Task: estimate the transition-state theory on HSE06-D3(BJ)//r2SCAN+rVV10 result for the reaction O-H* + Hf(MeCp)2Me2 → O-Hf(MeCp)2Me* + CH4 (Hf(MeCp)2Me2 = dimethylbis(methylcyclopentadienyl)hafnium) on amorphous SiO2 surface bearing 4.1 OH groups per nm² (1.45 nm² cell, gas at 10 Pa) (remark: r2SCAN+rVV10 missed its lab check on sticking probabilities; one patch of a glass that a learned potential made; the slab has a lower form).
Answer: log10 of the net rate per site in s⁻¹, ignoring competing reactions (150 °C) 3.8, log10 of the net rate per site in s⁻¹, ignoring competing reactions (250 °C) 3.0, log10 of the net rate per site in s⁻¹, ignoring competing reactions (350 °C) 2.2 and log10 of the net rate per site in s⁻¹, ignoring competing reactions (450 °C) 1.6

Q: What does transition-state theory on rev-vdW-DF2//r2SCAN+rVV10 give for the reaction RuCp2 → C10H9Ru* + H* (by C-H scission, with the H going to the surface's N; RuCp2 = bis(cyclopentadienyl)ruthenium) at a full inhibitor layer of acetylacetone (enol) (bound by Hacac → C5H7O2* + ½ H2; 3.4 per nm²), less one molecule per cell, on clean TiN(100) (1.78 nm² cell, gas at 10 Pa) (remark: not checked against measurements; the product can fall back, so it assumes a further step that takes 1 s; with estimated vibrations)?
A: The log10 of the net rate per site in s⁻¹, ignoring competing reactions (150 °C) is -31.3, the log10 of the net rate per site in s⁻¹, ignoring competing reactions (250 °C) is -27.7 and the log10 of the net rate per site in s⁻¹, ignoring competing reactions (350 °C) is -25.2.